First-principles data

| compound | space group | system | theory | remark | result | lab value |
|---|---|---|---|---|---|---|
| Y₃Ge₆N₁₁ | P4bm, No. 100 | +1% (001) biaxial strain | PET-OMAD-S+D3(BJ) (machine-learned potential) | - | energy difference ΔE with respect to the unstrained lattice 1.395 meV atom⁻¹; mean in-plane stress σ∥ (positive = tensile) 1.736 GPa | - |
| SnZn2SeTe2 | P-3m1 | - | DFT-LDA | - | ΔEf -0.25 eV/atom | - |
| D03 Fe₃Si | - | - | DFT-LDA | - | magnetization M 1.24 μB per atom | saturation moment per atom 1.27 μB (D0_3, 6.5 K, bulk, prepared at 800 C) |
| AlGaO₃ | R3c, No. 161 | - | WC | - | electron band mass 0.33 m_e | - |
| NbFeBa₂O₆ | I4/mmm, No. 139 | - | DFT (PBEsol) | doubtful | E_rel (reference: P4/mmm ordering, 33% unlike pairs) -2.809 meV atom⁻¹ | - |
| zinc-blende GaAs | F-43m | -3% uniaxial strain along [001] | MS2 | - | energy difference ΔE with respect to the unstrained lattice 5.155 meV atom⁻¹; uniaxial normal stress (compression negative) -2.312 GPa | - |
| Ga₃As₂Sb | Imm2, No. 44 | - | DFT (PBEsol) | doubtful: the gap is so narrow that the bands may be crossed or inverted | calculated band gap Eg 0.05 eV | - |
| SnGe₄SSe₄ | C2/m, No. 12 | - | r2SCAN meta-GGA | doubtful: it includes the strain energy of another functional's geometry | ΔEf -0.18 eV/atom | - |